Calculated properties

r2SCAN meta-GGA predicts that FePt5 (space group Cmmm) has a net magnetic moment of 0.87 μB per atom. r2SCAN meta-GGA gives Li6MgPb2 (space group P-3m1) a net magnetic moment of 0.00 μB per atom. r2SCAN meta-GGA gives Ca2PdCu (space group P21/m) a net magnetic moment of 0.00 μB per atom. r2SCAN meta-GGA gives GeSSe (space group I2$_{1}$2$_{1}$2$_{1}$, orthorhombic) a net magnetic moment of 0.00 μB per atom. r2SCAN+rVV10 gives B$_{4}$ScTi (space group P6/mmm, hexagonal) a net magnetic moment of 0.00 μB per atom. HSE06 hybrid DFT predicts that zircon-type scandium vanadate (space group I4$_{1}$/amd, tetragonal) has a net magnetic moment of 0.00 μB per atom. r2SCAN meta-GGA gives B$_{2}$O$_{5}$Th (space group C2/c, monoclinic) a net magnetic moment of 0.00 μB per atom. r2SCAN meta-GGA predicts that B$_{3}$Mo$_{2}$NiW (space group Cmcm, orthorhombic) has a net magnetic moment of 0.00 μB per atom. r2SCAN meta-GGA gives In$_{8}$IrLi$_{2}$ (space group P4/mmm, tetragonal) a net magnetic moment of 0.00 μB per atom. optB86b-vdW gives AgOCN (space group P21/m) a net magnetic moment of 0.00 μB per atom. HSE06 hybrid DFT predicts that GeO$_{4}$Ti (space group P-42$_{1}$m, tetragonal) has a net magnetic moment of 0.00 μB per atom. r2SCAN+U predicts that monoclinic wolframite-type CuWO4 (space group P2/c) has a net magnetic moment of 0.00 μB per atom.